First-principles data

Crystal; Space group; Case; Theory; Theoretical E_gap [eV]
Pb3C2Ge; Imm2; -; HSE06; 0.00
AlInO3; R3m; -; r²SCAN; 2.89
Ga5P4Sb; R3m; at 6 GPa; HISS+SOC; 0.49
TiHfSi; P4/nmm; -; r²SCAN; 0.00